DFT results

Q: What does GGA-PBEsol give for a (11-20)-oriented surface of InAg (P-6m2) (thickness t = 7.9 Å)?
A: The average nearest-neighbour interatomic distance is 2.804 Å, the film thickness measured between the outermost atomic centers is 6.538 Å and the separation of the closest pair of atoms is 2.777 Å.

Q: What does GGA-PBEsol give for a (10-10)-oriented surface of Al₃Cu₂Ni (P-3m1) (thickness t = 3.6 Å)?
A: The average nearest-neighbour interatomic distance is 2.438 Å, the film thickness measured between the outermost atomic centers is 2.329 Å and the separation of the closest pair of atoms is 2.399 Å.

Q: What does GGA-PBEsol give for a (11-20)-oriented surface of ordered Ge₀.₅SiSn₀.₅C (P3m1) (thickness t = 5.2 Å)?
A: The average nearest-neighbour interatomic distance is 1.969 Å, the film thickness measured between the outermost atomic centers is 4.836 Å and the separation of the closest pair of atoms is 1.655 Å.

Q: What does GGA-PBEsol give for a (11-20)-oriented surface of WTiC (P3m1) (thickness t = 4.5 Å)?
A: The average nearest-neighbour interatomic distance is 2.034 Å, the film thickness measured between the outermost atomic centers is 3.003 Å and the separation of the closest pair of atoms is 2.009 Å.

Task: estimate the r²SCAN result for a (110)-oriented surface of tiemannite (mercury selenide) (thickness t = 8.7 Å).
Answer: average nearest-neighbour interatomic distance 2.600 Å, film thickness measured between the outermost atomic centers 7.018 Å and separation of the closest pair of atoms 2.598 Å

Task: estimate the GGA-PBEsol result for the (11-20) surface of HfZr3N4 (P-6m2) (7.9 Å film).
Answer: average nearest-neighbour interatomic distance 2.161 Å, film thickness measured between the outermost atomic centers 6.223 Å and separation of the closest pair of atoms 2.066 Å

Q: What does r²SCAN give for a (001)-oriented surface of ordered Zr₀.₅Ti₀.₅Si₂ (C2/m) (thickness t = 14.4 Å)?
A: The average nearest-neighbour interatomic distance is 2.498 Å, the film thickness measured between the outermost atomic centers is 12.73 Å and the separation of the closest pair of atoms is 2.330 Å.

Q: What does GGA-PBEsol give for a (010)-oriented surface of CrTi₂Zr₂N₅ (Immm) (thickness t = 4.4 Å)?
A: The average nearest-neighbour interatomic distance is 2.090 Å, the film thickness measured between the outermost atomic centers is 3.020 Å and the separation of the closest pair of atoms is 2.032 Å.

Task: estimate the GGA-PBE result for a (010)-oriented surface of ordered Ta₀.₅Nb₀.₅P (Imm2) (thickness t = 6.7 Å).
Answer: average nearest-neighbour interatomic distance 2.461 Å, film thickness measured between the outermost atomic centers 5.287 Å and separation of the closest pair of atoms 2.399 Å

Q: What does GGA-PBE give for a (100)-oriented surface of VWO₄ (Cmmm) (thickness t = 13.3 Å)?
A: The average nearest-neighbour interatomic distance is 1.903 Å, the film thickness measured between the outermost atomic centers is 12.80 Å and the separation of the closest pair of atoms is 1.766 Å.

Q: What does GGA-PBEsol give for the (0001) surface of hcp Pd (P63/mmc) (9.1 Å film)?
A: The average nearest-neighbour interatomic distance is 2.719 Å, the film thickness measured between the outermost atomic centers is 6.803 Å and the separation of the closest pair of atoms is 2.719 Å.

Task: estimate the DFT-LDA result for a (110)-oriented surface of ordered Zr₀.₂Ti₀.₈N (I4/mmm) (thickness t = 8.5 Å).
Answer: average nearest-neighbour interatomic distance 2.023 Å, film thickness measured between the outermost atomic centers 6.733 Å and separation of the closest pair of atoms 1.932 Å

Q: What does GGA-PBE give for a (100)-oriented surface of Sc₄YN₅ (C2/m) (thickness t = 4.7 Å)?
A: The average nearest-neighbour interatomic distance is 2.031 Å, the film thickness measured between the outermost atomic centers is 3.261 Å and the separation of the closest pair of atoms is 1.988 Å.

Task: estimate the GGA-PBE result for the (11-20) surface of η-Hf3N2 (R-3m) (6.4 Å film).
Answer: average nearest-neighbour interatomic distance 2.143 Å, film thickness measured between the outermost atomic centers 4.764 Å and separation of the closest pair of atoms 2.046 Å

Q: What does GGA-PBEsol give for a (010)-oriented surface of ordered NbAs₀.₅P₀.₅ (Imm2) (thickness t = 6.8 Å)?
A: The average nearest-neighbour interatomic distance is 2.494 Å, the film thickness measured between the outermost atomic centers is 5.548 Å and the separation of the closest pair of atoms is 2.451 Å.

Q: What does GGA-PBE give for a (100)-oriented surface of vanadium dioxide(B) (thickness t = 5.7 Å)?
A: The average nearest-neighbour interatomic distance is 1.774 Å, the film thickness measured between the outermost atomic centers is 4.015 Å and the separation of the closest pair of atoms is 1.717 Å.